DFT (PBEsol) predicts that monoclinic KLu2NbO6 (space group C2/m, monoclinic) has a mean electronic relative permittivity of 4.261 and a long-wavelength refractive index (mean over directions) of 2.064. DFT (PBEsol) predicts that tetragonal InAl2GaSb4 (space group I-4, tetragonal) (remark: doubtful) has a mean electronic relative permittivity of 14.76 and a long-wavelength refractive index (mean over directions) of 3.842. DFT (PBEsol) gives monoclinic RbTl2TaO4 (space group Cm, monoclinic) a mean electronic relative permittivity of 4.125 and a long-wavelength refractive index (mean over directions) of 2.031. DFT (r2SCAN) predicts that K2MgI4 (space group I4/mmm) has a mean electronic relative permittivity of 3.131, a long-wavelength refractive index (mean over directions) of 1.769 and a birefringence (extraordinary less ordinary index) of -0.026. DFT (r2SCAN) predicts that triclinic Mg2Cd2Se2TeS (space group P1, triclinic) has a mean electronic relative permittivity of 5.277 and a long-wavelength refractive index (mean over directions) of 2.297. DFT (r2SCAN) gives Cs2Na2SeTe (space group P4mm) a mean electronic relative permittivity of 3.857, a long-wavelength refractive index (mean over directions) of 1.964 and a birefringence (extraordinary less ordinary index) of -0.017. DFT (PBEsol) predicts that rhombohedral Cd6S5Se (space group R3m, rhombohedral) (remark: doubtful) has a mean electronic relative permittivity of 6.668, a mean lattice thermal conductivity at 300 K of 7.303 W/(m K), a lattice thermal conductivity across the c axis at 300 K of 7.647 W/(m K), a lattice thermal conductivity along the c axis at 300 K of 6.616 W/(m K), a mean lattice thermal conductivity at 300 K with a single isotope of each element of 7.546 W/(m K) and a long-wavelength refractive index (mean over directions) of 2.582. When KTa0.5Nb0.5O3 (alloy) is measured, the refractive index is 2.275 (film, at 488 nm). DFT (PBEsol) gives rhombohedral K2TaNbO6 (space group R3, rhombohedral) a mean electronic relative permittivity of 3.723, a long-wavelength refractive index (mean over directions) of 1.930 and a birefringence (extraordinary less ordinary index) of -0.315. DFT (PBEsol) gives rhombohedral NaLuPoTe (space group R3m, rhombohedral) ((1,1) superlattice) a mean electronic relative permittivity of 8.671 and a long-wavelength refractive index (mean over directions) of 2.945. AM05 gives trigonal CaRhO6Br (space group P312, trigonal) (remark: doubtful) a mean electronic relative permittivity of 13.86 and a long-wavelength refractive index (mean over directions) of 3.723. DFT (PBEsol) predicts that tetragonal RbCsMgBr2Cl2 (space group I4mm, tetragonal) has a mean electronic relative permittivity of 2.922, a long-wavelength refractive index (mean over directions) of 1.709 and a birefringence (extraordinary less ordinary index) of -0.003. r2SCAN+D4 predicts that LiCuGa2Se4 (space group I-4) has a mean electronic relative permittivity of 7.112 and a long-wavelength refractive index (mean over directions) of 2.667. AK13 gives tetragonal NaBeP (space group P4/nmm, tetragonal) a mean electronic relative permittivity of 5.587 and a long-wavelength refractive index (mean over directions) of 2.364. DFT (PBEsol) gives Bi2SO6 (space group Ccce) a mean electronic relative permittivity of 5.260 and a long-wavelength refractive index (mean over directions) of 2.293. DFT (r2SCAN) predicts that triclinic MgGa2SeSTe2 (space group P1, triclinic) has a mean electronic relative permittivity of 6.519 and a long-wavelength refractive index (mean over directions) of 2.553. EV93 predicts that orthorhombic CsBeBr2Cl (space group Cmc2_1, orthorhombic) has a mean electronic relative permittivity of 2.656 and a long-wavelength refractive index (mean over directions) of 1.630.